Calculated properties

| Compound | Symmetry | System | Method | Remark | γ$_{surf}$ [J m⁻²] |
|---|---|---|---|---|---|
| Pd$_3$In(100) surface | Pmmn, #59 | d$_{slab}$ = 9.2 Å | PET-OMat-S (machine-learned potential) | - | 1.08 |
| CuIn2AsS2 | I-4m2 | (100) surface, 8.1 Å film | r2SCAN+D3(BJ) | - | 0.65 |
| Ni4Au2Sn7 | C2/m | (001) surface, 8.2 Å film | optPBE-vdW | doubtful: it includes the strain energy of another functional's geometry | 0.91 |
| FeSi | Pm-3m | (110) surface, 13.5 Å film | WC | doubtful: it includes the strain energy of another functional's geometry | 1.97 |
| Ta5Fe | P4/mmm | (110) surface, 4.5 Å film | SevenNet-l3i5 (machine-learned potential) | - | 1.72 |
| Mg$_3$MnO$_4$(100) surface | I4/mmm, #139 | d$_{slab}$ = 6.4 Å | BEEF-vdW | not the ground state; doubtful: it includes the strain energy of another functional's geometry | 0.78 |
| CoPt$_2$Ni$_2$Si$_4$(11$\bar{2}$0) surface | P3m1, #156 | d$_{slab}$ = 3.9 Å | BEEF-vdW | doubtful: it includes the strain energy of another functional's geometry | 1.34 |
| IrZn$_8$(100) surface | I4/mmm, #139 | d$_{slab}$ = 16.3 Å | PET-MAD-S 1.6 (machine-learned potential) | - | 0.97 |
| Ba5Sb4 | Cmce | (001) surface, 4.5 Å film | r2SCAN | - | 0.47 |
| ScHf$_4$Zn$_5$(110) surface | P4/mmm, #123 | d$_{slab}$ = 6.9 Å | HSE06 | doubtful: it includes the strain energy of another functional's geometry | 1.80 |
| Zr2Ni4ZnAl | P-3m1 | (10-10) surface, 3.5 Å film | r2SCAN | - | 2.51 |
| AuGaTe3 | P-1 | (010) surface, 19.2 Å film | HISS | doubtful: it includes the strain energy of another functional's geometry | 0.14 |
| Ba$_2$InO$_3$Cl(100) surface | P4/nmm, #129 | d$_{slab}$ = 10.5 Å | vdW-DF | doubtful: it includes the strain energy of another functional's geometry | 0.77 |
| δ-Pd$_2$Al$_3$(11$\bar{2}$0) surface | - | d$_{slab}$ = 4.2 Å | LDA | doubtful: it includes the strain energy of another functional's geometry | 1.61 |
| La$_2$YNi$_2$B$_2$N$_3$(100) surface | I4/mmm, #139 | d$_{slab}$ = 3.6 Å | MACE-MPA-0 (machine-learned potential) | - | 1.10 |
| Bi$_2$SeO$_6$(110) surface | Ccce, #68 | d$_{slab}$ = 5.3 Å | SCAN+rVV10 | doubtful: it includes the strain energy of another functional's geometry | 0.43 |
| Pd$_3$Ag$_4$(010) surface | Immm, #71 | d$_{slab}$ = 7.9 Å | HSE06 | doubtful: it includes the strain energy of another functional's geometry | 1.14 |
| Ti$_2$AlO$_5$(001) surface | Cmcm, #63 | d$_{slab}$ = 9.7 Å | r2SCAN+D3(BJ) | - | 1.84 |
| Hf$_2$Zr$_2$C$_3$(001) surface | P$\bar{1}$, #2 | d$_{slab}$ = 16.8 Å | MS-B86bl | doubtful: it includes the strain energy of another functional's geometry | 2.03 |
| Hf4ZnGa | P4/mcc | (101) surface, 8.1 Å film | HSE03 | doubtful: it includes the strain energy of another functional's geometry | 1.84 |
| Hg$_3$ZnSe$_4$(100) surface | I$\bar{4}$2m, #121 | d$_{slab}$ = 15.0 Å | r2SCAN | - | 0.42 |
| Sc$_2$NiGa(110) surface | P4/mmm, #123 | d$_{slab}$ = 6.8 Å | PBEsol | - | 1.47 |
| W$_3$RuIr$_2$(101) surface | P4/mmm, #123 | d$_{slab}$ = 5.4 Å | PBEsol | - | 3.29 |
| Sn$_2$Ge$_3$Te$_5$(010) surface | Cm, #8 | d$_{slab}$ = 8.5 Å | HSE06 | doubtful: it includes the strain energy of another functional's geometry | 0.17 |